Simulation summary

When Cu2 O5 Si2 (space group Aea2) is calculated with r2SCAN+U+rVV10, for its lowest face, the surface energy γ is 0.24 J m-2 and the surface IP is 5.46 eV.

We ran r2SCAN, for its lowest face on Mg7Nb18O36 (space group Pm) and found that its surface energy γ is 0.61 J m-2 and its work function is 4.81 eV.

When Li2SrC3 (space group I4/mmm) is calculated with r2SCAN, for its lowest face, the surface energy γ is 0.89 J m-2 and the surface IP is 2.30 eV.

We ran r2SCAN, for its lowest face on La2 Ni1 Si1 (space group Pmmn) and found that its surface energy γ is 0.69 J m-2 and its work function is 2.15 eV.

When Na1 O3 V1 (space group Pbcn) is calculated with r2SCAN, for its lowest face, the surface energy γ is 0.35 J m-2 and the surface IP is 7.29 eV.

We ran r2SCAN, for its lowest face on K2 O5 Si2 (space group Pccn) and found that its surface energy γ is 0.44 J m-2 and its surface IP is 3.93 eV.

When Ba1 Ga1 N3 Ta1 Y1 (space group P21/m) is calculated with PBEsol, for its lowest face, the surface energy γ is 0.44 J m-2 and the work function is 1.31 eV.

When La3 O7 (space group P21/m) is calculated with r2SCAN, for its lowest face, the surface energy γ is 0.17 J m-2 and the surface IP is 6.61 eV.